Calculated properties

Crystal & Symmetry & System & Theory & Computed band gap [eV] & observed \\
\hline
AlB2-type TaB$_2$ & P6/mmm, No. 191 & -2% uniaxial deformation along [11$\bar{2}$0] & hybrid DFT (HSE06) & 0.00 & unstrained TaB2 (P6/mmm): band gap 0 eV (metallic, no gap) \\